First-principles data

* Pca2_1 HfO2:(La,Y) with 6.25% La and 6.25% Y on the cation sublattice and 3.12% charge-compensating V_O on the O sublattice, stress-free, one quasi-random Hf28La2Y2O62 cell, uniform polarization reversal with oxygen crossing the cation planes, through Pbcm: r2SCAN+rVV10 (remark: this method missed its lab check; real films switch at far lower fields) intrinsic Ec from the steepest slope of the path (forward) 27.5 MV/cm, intrinsic coercive field for backward switching, from the steepest slope of the energy path 17.1 MV/cm
* Er-substituted wurtzite GaN (4.17% cation-site substitution), stress-free, one quasi-random Ga46Er2N48 cell, uniform polarization reversal through the layered hexagonal structure: r²SCAN (remark: the same calculation in r2SCAN+rVV10 missed its lab check; real films switch at far lower fields) intrinsic Ec from the steepest slope of the path (forward) 37.4 MV/cm, intrinsic coercive field for backward switching, from the steepest slope of the energy path 37.5 MV/cm